{"formula": "SiO₂/Si(001):As_Si, interface site, abrupt model", "case": "1.69×10¹⁴ per cm²", "xc": "hybrid DFT (HSE06)", "remark": "includes band bending; an idealized interface; this method failed its lab check", "dopant-induced potential step at the SiO₂/Si interface (positive when SiO₂ bands rise relative to Si) [eV]": -0.80}